Calculated properties

With rev-vdW-DF2, we obtain for the band of the Si-O stretch of OH bonded to Hf and Si (one mode per cell) at the reacting site before the step O-HfCl3* + NH3 → O-HfCl2(NH2)* + HCl (earlier: HfCl4 binds at O-H and loses Cl as HCl) on SiO2(101) (α-cristobalite, 4.9 single silanols/nm²) (cell covering 1.6 square nanometres) (remark: not checked against measurements; less sure, as it couples to atoms that were held) an infrared intensity (per cell, field normal to the surface) of 40 km/mol.